According to HSE12s, Ba₃Ca₂Bi₂O₂ (P-4m2, #115) has a computed minimum direct band gap of 0.837 eV and a direction-averaged hole mass mh (harmonic mean) of 0.204 mₑ.

According to GLLB-SC, YHSe₂ (P2₁/m, #11) has a direction-averaged hole mass mh (harmonic mean) of 0.634 mₑ.

According to r²SCAN, MgGa2S3Se (P1) (on the lattice of CdGa2S3Se) has a total (electronic + ionic) dielectric constant of 8.

At the r²SCAN level, Hf₂Ti₂GeSi (P4mm, #99) shows a density of states within about 0.2 eV of the Fermi energy of 0.769 states/eV per atom.

At the rVV10 level, TiPt₂S₂Se₄ (Cm, #8) shows a formation energy from the elements of -0.6 eV/atom.

According to PBEsol, RuAl (ruthenium aluminide) (P4/mmm, #123) has a vt (polycrystal) of 3.790 km s⁻¹ and a Debye temperature derived from elastic moduli of 532.0 K.

According to r2SCAN+D3(BJ), Ca₂SnF₈ (C2/m, #12) (+0.75% shear deformation between [010] and [001]) has an ε∞ (isotropic average) of 2.166 and an orientationally averaged refractive index in the long-wavelength limit of 1.472.

At the r2SCAN+SOC level, SrMgAu₂Al₂ (P-3m1, #164) shows a formation energy from the elements of -0.7 eV/atom.

According to r2SCAN+rVV10, Zr₂PtS₃Se₃ (P3m1, #156) has a CBM effective mass of 0.60 mₑ.

At the PET-OMAD-S (machine-learned potential) level, ZrW (Fd-3m, #227) shows a formation energy from the elements of 0.1 eV/atom.

At the r²SCAN level, Al3InSe4 (Pm-3m) (+0.8% uniaxial strain along [110]) (remark: without LO-TO splitting) shows a highest Γ-point phonon frequency of 182 cm⁻¹.

At the HSE06 level, Mo₂Co (I4/mcm, #140) shows a bulk modulus B0 of 294 GPa.

According to LDA, O3-NaScO₂ has a direction-averaged hole mass mh (harmonic mean) of 0.964 mₑ.

At the HSE06 level, Li₄Sr₃SnGeN₆ (Cm, #8) shows a formation energy from the elements of -0.5 eV/atom.

At the PBEsol level, Si₃C (P-3m1, #164) (+3% uniaxial strain parallel to [11-20]) (remark: without LO-TO splitting) shows a highest Γ-point phonon frequency of 735 cm⁻¹.

At the PBEsol+DMFT level, Zr3MoCN3 (Amm2) shows a computed bandgap of 0.0 eV.